Calculated properties

We ran DFT-r2SCAN on InAsO3 (Pnma) and found that its average volume per atom is 13 Å³ per atom.
We ran DFT-r2SCAN on Y4SiTe3 (Cmmm) and found that its bulk modulus K is 64 GPa.
When Hg2ZnTeSe2 (I-4m2) is calculated with DFT-HSE06, the theoretical minimum direct band gap is 0.32 eV and the theoretical fundamental gap including spin–orbit effects is 0.12 eV.
We ran r2SCAN+U on Co8OsO4(SO4)7 (Cmm2) and found that its average volume per atom is 11 Å³ per atom.
We ran DFT-r2SCAN on Si2P3H (Cc) and found that its density is 2.34 g/cm^3, its decomposition energy ΔEd (compound minus competing phases) is 47 meV per atom and its atomisation energy per atom is 3.74 eV per atom.
We ran LDA against the same mixture relaxed again on HfFeSb (F-43m) (compare: mixture) and found that its ΔE_LDA vs. competing-phase mixture is -14 meV per atom.
We ran DFT-r2SCAN on YGeTe (P4/nmm) and found that its net magnetic moment μ is 0.0 Bohr magnetons per atom.
We ran DFT-r2SCAN on BaB5C2N2H3 (Pc) and found that its average volume per atom is 10 Å³ per atom.